compound; system; theory; remark; result
Si(111), with one F on each top Si atom; "etch step (*Si)SiF3 + H2O(g) → *SiH + SiF3(OH)(g) (H2O breaking the last Si-Si back bond; once the site has reacted with 2 F2), 1.15 nm² cell"; r²SCAN+rVV10; "an adsorbed atom starts beneath the surface; may include the relief of strain in an etched pit; other bonds change too"; change in supercell dipole along the outward surface normal, from the pre-reaction surface to the post-reaction surface free of gaseous products 0.10 e Å
clean (110) surface of InP; "reaction Ga(CH3)3(g) → Ga(CH3)2* + CH3* (dissociative adsorption; Ga(CH3)2 goes to the P atom and CH3 to the In atom) at two bonded surface atoms (bare In and bare P), 1.47 nm² surface cell"; r²SCAN+rVV10; -; "μz(TS) − μz(initial surface) per cell with z pointing out of the surface 0.25 e Å; change in the cell's outward dipole (with the products adsorbed, from the surface before the step) 0.28 e Å"